{"formula": "Ba2Zn2SnAs", "sg": "P-6m2", "xc": "GGA-PBEsol", "basal-plane ρλ [10⁻¹⁶ Ω m²]": 13.18, "c-axis resistivity–mean free path product [10⁻¹⁶ Ω m²]": 111.1, "ν (Hill average)": 0.287, "longitudinal sound velocity vl (polycrystalline) [km/s]": 3.436, "polycrystalline transverse sound velocity [km/s]": 1.878, "θD from elastic constants [K]": 204.7}
{"formula": "ScZr2Mg", "sg": "I-4m2", "xc": "r²SCAN", "basal-plane ρλ [10⁻¹⁶ Ω m²]": 12.76, "c-axis resistivity–mean free path product [10⁻¹⁶ Ω m²]": 13.78}
{"formula": "Y2InN", "sg": "R-3m", "xc": "r²SCAN", "basal-plane ρλ [10⁻¹⁶ Ω m²]": 12.84, "c-axis resistivity–mean free path product [10⁻¹⁶ Ω m²]": 27.33}
{"formula": "LaAuSb", "sg": "P63mc", "xc": "GGA-PBEsol", "remark": "doubtful: two programs disagree under PBEsol", "basal-plane ρλ [10⁻¹⁶ Ω m²]": 81.27}
{"formula": "AlWCN", "sg": "P3m1", "xc": "r²SCAN", "basal-plane ρλ [10⁻¹⁶ Ω m²]": 22.69, "c-axis resistivity–mean free path product [10⁻¹⁶ Ω m²]": 28.33}
{"formula": "MgB", "sg": "R-3m", "xc": "LDA", "basal-plane ρλ [10⁻¹⁶ Ω m²]": 11.03, "c-axis resistivity–mean free path product [10⁻¹⁶ Ω m²]": 19.21}
{"formula": "Au", "sg": "R-3m", "xc": "GGA-PBEsol", "basal-plane ρλ [10⁻¹⁶ Ω m²]": 8.311, "c-axis resistivity–mean free path product [10⁻¹⁶ Ω m²]": 8.935}
{"formula": "Mo2Rh", "sg": "I4/mmm", "xc": "vdW-DF2", "basal-plane ρλ [10⁻¹⁶ Ω m²]": 9.028, "c-axis resistivity–mean free path product [10⁻¹⁶ Ω m²]": 12.69}